Calculated properties

When PtCu (Pm-3m) is calculated with r²SCAN, the net magnetization is 0.0 μ_B/atom. We ran GGA-PBE on BaIr2Sn2 (I4/mmm) and found that its net magnetization is 0.0 μ_B/atom. When AgPt7O16 (P-1) is calculated with r²SCAN (remark: the magnetic order is undecided), the net magnetization is 0.0 μ_B/atom. When Hg3O2Cl2 (P2_1/c) is calculated with r²SCAN, the net magnetization is 0.0 μ_B/atom. We ran r2SCAN+rVV10 on B1 CsBr and found that its net magnetization is 0.0 μ_B/atom. We ran GGA-PBEsol on Ba3Al2Si2 (Immm) and found that its net magnetization is 0.0 μ_B/atom. We ran vdW-DF3-opt2 on CsRbF (P-3m1) and found that its net magnetization is 0.0 μ_B/atom. When YIr3B2 (C2/m) is calculated with r²SCAN, the net magnetization is 0.0 μ_B/atom. We ran r2SCAN+rVV10 on RbCu2Br3 (Cmcm) and found that its net magnetization is 0.0 μ_B/atom. When PbTi2SnO6 (P1) is calculated with r2SCAN+rVV10, the net magnetization is 0.0 μ_B/atom. When RbZr4N5 (R-3m) is calculated with r2SCAN+rVV10, the net magnetization is 0.0 μ_B/atom. When Cd2P3Cl (C2/c) is calculated with r2SCAN+rVV10, the net magnetization is 0.0 μ_B/atom. When Cs2Sn2O3 (I-4m2) is calculated with r2SCAN+rVV10, the net magnetization is 0.0 μ_B/atom. We ran r2SCAN+rVV10 on beta-MoNi4 and found that its net magnetization is 0.0 μ_B/atom. When Si(SO4)2 (P-3) is calculated with r2SCAN+D4, the net magnetization is 0.0 μ_B/atom. When CaAgSb (Pnma) is calculated with GGA-PBE, the net magnetization is 0.0 μ_B/atom.